Simulation summary

MS2 run on ordered AlP0.2As0.8 in No. 160 finished: computed band gap = 1.78 eV
RPBE run on Sr (0 0 1) in No. 225, film thickness 12.0 Å (remark: doubtful: it includes the strain energy of another functional's geometry) finished: E_surf = 0.31 J m-2